* Ga2GeMgO6 (space group C2/c, no. 15): r²SCAN electron effective mass 0.36 m_e
* Ge3Sr (space group I4/mmm, no. 139): r²SCAN plasma frequency 4.76 eV, √⟨v_F²⟩ 7.51 ×10⁵ m/s, interconnect figure of merit ρλ 17.9 ×10⁻¹⁶ Ω m², minimum plasma frequency 2.61 eV, ω_p,max 5.53 eV, ρ × λ (best axis) 13.9 ×10⁻¹⁶ Ω m²
* TlBiS2 (space group R-3m): r²SCAN+rVV10 average QTAIM charge of Tl 0.61 e, average QTAIM charge of Bi 1.35 e, average QTAIM charge of S -0.98 e
* CuTa2S6 (space group C2/m): HSE06 calculated smallest direct gap 0.33 eV
* CH3NH3SnBr3 (space group Pm, no. 6): r²SCAN+rVV10 V/N 16.6 Å³/atom
* Ba2Pd2Zn (space group Immm, no. 71): r²SCAN plasma frequency 3.76 eV, √⟨v_F²⟩ 4.53 ×10⁵ m/s, interconnect figure of merit ρλ 17.2 ×10⁻¹⁶ Ω m², minimum plasma frequency 3.01 eV, ω_p,max 4.57 eV, ρ × λ (best axis) 12.9 ×10⁻¹⁶ Ω m²
* La2OSi2Y2 (space group I4/mmm, no. 139): r²SCAN unscreened free-carrier plasma energy ħω_p 2.44 eV, minimum Drude plasma frequency over polarization directions 1.86 eV, lowest-energy plasmon 9.45 eV, total solar absorptance of an opaque surface 55 %, visible light transmittance of a 10 nm film 35 %, hyperbolic bandwidth 0.00 eV
* MnO4Se (space group Pmn21, no. 31): r²SCAN+U pressure derivative of the band gap -39.7 meV/GPa, calculated slope of E_g versus the natural logarithm of volume 2.70 eV, calculated direct-gap volume deformation potential a_V 2.31 eV, logarithmic derivative of the magnetic moment with respect to volume 0.04, bulk modulus of elasticity 68.0 GPa
* Au2CaSrZn2 (space group P-3m1, no. 164): r²SCAN DOS at E_F with SOC 0.51 per eV per atom
* Fe3Rh4Si (space group I4/mmm): r²SCAN V_zz(Rh) -2.38 ×10²¹ V/m², EFG asymmetry parameter η at the Rh site 0.16, V_zz(Si) 0.00 ×10²¹ V/m²
* Ga2MgPd3 (space group P4/mmm, no. 123): r²SCAN unscreened free-carrier plasma energy ħω_p 6.97 eV, minimum Drude plasma frequency over polarization directions 6.16 eV, lowest-energy plasmon 12.93 eV, plasmonic quality factor −ε_1/ε_2 at 633 nm 1.6, total solar absorptance of an opaque surface 28 %, visible light transmittance of a 10 nm film 52 %
* Ta6VFe5 (space group Cmmm): r²SCAN V/N 14.6 Å³/atom